Computed values

1. (0001)-oriented wurtzite AlN between shorted (110)-oriented tungsten electrodes, 8 cation planes thick, bcc W strained to fit the film, abrupt single-domain model, polarized from bottom to top, with one N moved from the film's outermost layer into the electrode at the top interface, one per 42 Å², neutral cell, planes counted from the interface that the polarization points away from: r²SCAN+rVV10 (remark: not checked against measurements) out-of-plane polar cation-anion offset in cation plane 7 0.58 Å
2. SrRuO<sub>3</sub>/t-PbTiO<sub>3</sub> (P4mm)/SrRuO<sub>3</sub> (001) junction with SrO-terminated electrodes at zero bias (short circuit), 17 cation planes thick, ending in TiO2, cubic perovskite SrRuO3 strained to fit the film, abrupt single-domain model, with Zr in place of all the outermost cations at its top interface, polarized away from the top interface, planes counted from the interface that the polarization points away from: r²SCAN+rVV10 (remark: not checked against measurements) out-of-plane polar cation-anion offset in cation plane 7 0.25 Å, out-of-plane polar cation-anion offset in cation plane 8 0.31 Å, out-of-plane polar cation-anion offset in cation plane 9 0.25 Å, out-of-plane polar cation-anion offset in cation plane 10 0.31 Å, out-of-plane polar cation-anion offset in cation plane 11 0.25 Å, out-of-plane polar cation-anion offset in cation plane 12 0.31 Å
3. VN(001)/P4mm-BaTiO<sub>3</sub>(001)/VN(001) capacitor under short-circuit boundary conditions, 17 cation planes thick, ending in TiO2, rock-salt VN strained to fit the film, abrupt single-domain model, planes counted from the interface that the polarization points away from: r²SCAN+rVV10 (remark: not checked against measurements) out-of-plane polar cation-anion offset in cation plane 7 0.14 Å, out-of-plane polar cation-anion offset in cation plane 8 0.12 Å, out-of-plane polar cation-anion offset in cation plane 9 0.13 Å, out-of-plane polar cation-anion offset in cation plane 10 0.11 Å, out-of-plane polar cation-anion offset in cation plane 11 0.13 Å, out-of-plane polar cation-anion offset in cation plane 12 0.10 Å
4. a shorted capacitor of wurtzite AlN (0001) between W-ended WN(0001) electrodes, 8 cation planes thick, NiAs-type WN strained to fit the film, abrupt single-domain model, planes counted from the interface that the polarization points away from: r²SCAN+rVV10 (remark: not checked against measurements) out-of-plane polar cation-anion offset in cation plane 7 0.60 Å, out-of-plane polar cation-anion offset in cation plane 8 0.64 Å
5. capacitor at V = 0 (film: wurtzite Al<sub>0.67</sub>Sc<sub>0.33</sub>N (0001), both electrodes: TiN (111) with Ti termination), 12 cation planes thick, ordered alloy with zigzag chains of the rarer cation, rock-salt TiN strained to fit the film, abrupt single-domain model, planes counted from the interface that the polarization points away from: r²SCAN+rVV10 (remark: not checked against measurements; the electrode is strained by up to 5.6%) out-of-plane polar cation-anion offset in cation plane 7 0.53 Å, out-of-plane polar cation-anion offset in cation plane 8 0.53 Å, out-of-plane polar cation-anion offset in cation plane 9 0.53 Å, out-of-plane polar cation-anion offset in cation plane 10 0.53 Å, out-of-plane polar cation-anion offset in cation plane 11 0.52 Å, out-of-plane polar cation-anion offset in cation plane 12 0.55 Å
6. a shorted capacitor of tetragonal (P4mm) BaTiO3 (001) between Pd(001) electrodes, 16 cation planes thick, ending in TiO2 below and BaO above, fcc Pd strained to fit the film, abrupt single-domain model, polarized toward the top interface, reached by spontaneous reversal from the opposite polarity, planes counted from the interface that the polarization points away from: r²SCAN+rVV10 (remark: not checked against measurements) out-of-plane polar cation-anion offset in cation plane 7 0.15 Å, out-of-plane polar cation-anion offset in cation plane 8 0.13 Å, out-of-plane polar cation-anion offset in cation plane 9 0.15 Å, out-of-plane polar cation-anion offset in cation plane 10 0.13 Å, out-of-plane polar cation-anion offset in cation plane 11 0.15 Å, out-of-plane polar cation-anion offset in cation plane 12 0.13 Å
7. a shorted capacitor of tetragonal (P4mm) BaTiO3 (001) between SrO-ended SrRuO3(001) electrodes, 17 cation planes thick, ending in TiO2, at -3% biaxial strain, cubic perovskite SrRuO3 strained to fit the film, abrupt single-domain model, planes counted from the interface that the polarization points away from: r²SCAN+rVV10 (remark: not checked against measurements) out-of-plane polar cation-anion offset in cation plane 7 0.19 Å, out-of-plane polar cation-anion offset in cation plane 8 0.17 Å, out-of-plane polar cation-anion offset in cation plane 9 0.19 Å, out-of-plane polar cation-anion offset in cation plane 10 0.17 Å, out-of-plane polar cation-anion offset in cation plane 11 0.19 Å, out-of-plane polar cation-anion offset in cation plane 12 0.17 Å
8. tetragonal (P4mm) BaTiO<sub>3</sub>(001) sandwiched between short-circuited Cr(001) electrodes, 17 cation planes thick, ending in BaO, bcc Cr strained to fit the film, abrupt single-domain model, polarity named as it started, planes counted from the interface that the polarization points away from: r²SCAN+rVV10 (remark: not checked against measurements; the film lost most of its polarization as it relaxed) out-of-plane polar cation-anion offset in cation plane 7 0.09 Å, out-of-plane polar cation-anion offset in cation plane 8 0.08 Å, out-of-plane polar cation-anion offset in cation plane 9 0.03 Å, out-of-plane polar cation-anion offset in cation plane 10 -0.01 Å, out-of-plane polar cation-anion offset in cation plane 11 -0.05 Å, out-of-plane polar cation-anion offset in cation plane 12 -0.10 Å
9. (0001)-oriented wurtzite Ga<sub>0.67</sub>Sc<sub>0.33</sub>N between shorted (111)-oriented platinum electrodes, 8 cation planes thick, ordered alloy with zigzag chains of the rarer cation, fcc Pt strained to fit the film, abrupt single-domain model, planes counted from the interface that the polarization points away from: r²SCAN+rVV10 (remark: not checked against measurements) out-of-plane polar cation-anion offset in cation plane 7 0.59 Å, out-of-plane polar cation-anion offset in cation plane 8 0.65 Å
10. a shorted capacitor of wurtzite GaN (0001) between B-ended TiB2(0001) electrodes, 8 cation planes thick, AlB2-type TiB2 strained to fit the film, abrupt single-domain model, planes counted from the interface that the polarization points away from: r²SCAN+rVV10 (remark: not checked against measurements; the electrode is strained by up to 5.2%) out-of-plane polar cation-anion offset in cation plane 7 0.66 Å, out-of-plane polar cation-anion offset in cation plane 8 0.68 Å
11. a shorted capacitor of wurtzite ZnO (0001) between Si-ended CoSi2(111) electrodes, 8 cation planes thick, fluorite-type CoSi2 strained to fit the film, abrupt single-domain model, planes counted from the interface that the polarization points away from: r²SCAN+rVV10 (remark: not checked against measurements; an electrode reconstructed) out-of-plane polar cation-anion offset in cation plane 7 0.64 Å, out-of-plane polar cation-anion offset in cation plane 8 0.70 Å
12. a shorted capacitor of wurtzite Al0.67Sc0.33N (0001) between Al(111) electrodes, 8 cation planes thick, ordered alloy with zigzag chains of the rarer cation, fcc Al strained to fit the film, abrupt single-domain model, with 1/3 H added for each outermost cation at its top interface, polarized away from the top interface, planes counted from the interface that the polarization points away from: r²SCAN+rVV10 (remark: not checked against measurements; an electrode reconstructed) out-of-plane polar cation-anion offset in cation plane 7 0.50 Å, out-of-plane polar cation-anion offset in cation plane 8 0.55 Å